r2SCAN+rVV10 predicts that L1₂-ordered AgPt3 has a formation energy of 0.0 eV atom⁻¹.
LDA gives orthorhombic WReO6 [Pmma] (remark: doubtful: it includes the strain energy of another functional's geometry) a formation energy of -2.1 eV atom⁻¹.
In the lab, K2TiCl6 (Fm-3m) shows a formation enthalpy of -1747 kJ/mol. LDA gives vacancy-ordered double perovskite K2TiCl6 [Fm-3m] a formation energy of -2.0 eV atom⁻¹.
LDA gives trigonal Zr2TiSe6 [P-3m1] a formation energy of -1.0 eV atom⁻¹.
AM05 gives trigonal Ti3Mo3C4Si2 [P3m1] a formation energy of -0.6 eV atom⁻¹.
PBEsol predicts that YIn2N3 [P-3m1] has a formation energy of -0.7 eV atom⁻¹.
optB88-vdW predicts that Sc2GaAlO6 [Cm] (remark: doubtful: it includes the strain energy of another functional's geometry) has a formation energy of -3.2 eV atom⁻¹.
PBEsol predicts that tetragonal Ba3Sc2O6 [I4/mmm] has a formation energy of -3.1 eV atom⁻¹.
SevenNet-l3i5 (machine-learned potential) predicts that orthorhombic Sn2SSe [Amm2] (remark: doubtful: it includes the strain energy of another functional's geometry) has a formation energy of -0.4 eV atom⁻¹.
PBE predicts that orthorhombic MnFeCo3Pt3 [Pmmm] (remark: doubtful) has a formation energy of -0.1 eV atom⁻¹.
PBE+D3(BJ) predicts that orthorhombic MgZn2O3 [Cmc21] (ordered Cmc21 structure with 56% unlike-atom pairs) (remark: doubtful: it includes the strain energy of another functional's geometry) has a formation energy of -1.8 eV atom⁻¹.
PBE gives tetragonal ZrSiGe2 [P-4m2] a formation energy of 0.3 eV atom⁻¹.
r2SCAN+D3(BJ) gives orthorhombic B2NSb [Amm2] a formation energy of 0.6 eV atom⁻¹.
PBE+U predicts that orthorhombic HoMnBO4 [Pmc21] has a formation energy of -3.1 eV atom⁻¹.
PBE gives HgGaO2 [Cmmm] a formation energy of -1.1 eV atom⁻¹.
LDA gives rhombohedral AuAlCl4 [R-3m] a formation energy of -0.8 eV atom⁻¹.
LDA predicts that trigonal ScInAl2N4 [P3m1] has a formation energy of -1.3 eV atom⁻¹.
rev-vdW-DF2 predicts that tetragonal CdCu3S4 [P4mm] has a formation energy of -0.1 eV atom⁻¹.
PBEsol predicts that trigonal TiNb2CN2 [P-3m1] (remark: doubtful: it includes the strain energy of another functional's geometry) has a formation energy of -1.4 eV atom⁻¹.
PBE gives GeSi9 [R3m] a formation energy of 0.0 eV atom⁻¹.
AM05 predicts that monoclinic Sr3Hf3Al16 [C2/m] (remark: doubtful: it includes the strain energy of another functional's geometry) has a formation energy of -0.1 eV atom⁻¹.
PBEsol gives tetragonal Sn2ZrTiO6 [P4mm] a formation energy of -2.4 eV atom⁻¹.
optB88-vdW gives orthorhombic Ta2NbWAl12 [Pmmm] (remark: doubtful: it includes the strain energy of another functional's geometry) a formation energy of -0.3 eV atom⁻¹.
SevenNet-l3i5 (machine-learned potential) predicts that trigonal Co3Ni2Cu [P-3m1] has a formation energy of 0.0 eV atom⁻¹.
r2SCAN predicts that tetragonal La2Ag4MgTl [P4/mmm] has a formation energy of -0.3 eV atom⁻¹.
RPBE predicts that monoclinic Ta2NbCN2 [Pm] (remark: doubtful: it includes the strain energy of another functional's geometry) has a formation energy of -0.9 eV atom⁻¹.
PBEsol gives orthorhombic MnFe7B4 [Cmm2] a formation energy of -0.4 eV atom⁻¹.
r2SCAN+D3(BJ) gives rhombohedral In2TeSe [R3m] a formation energy of -0.5 eV atom⁻¹.
PBE gives tetragonal Fe2Pt3Co3 [P4mm] (remark: doubtful: it includes the strain energy of another functional's geometry) a formation energy of -0.1 eV atom⁻¹.
r2SCAN predicts that tetragonal RuCo2PdSi8 [P4/mmm] (remark: doubtful: it includes the strain energy of another functional's geometry) has a formation energy of -0.3 eV atom⁻¹.
Experiment gives TaAl (phase not stated) a formation enthalpy of -19.2 kcal/mol (298 K). PBE predicts that cubic TaAl [Pm-3m] has a formation energy of 0.1 eV atom⁻¹.
When GaAs (F-43m) is measured, the formation enthalpy is -71 kJ/mol (298 K). PET-OMAD-S (machine-learned potential) predicts that wurtzite GaAs has a formation energy of -0.3 eV atom⁻¹.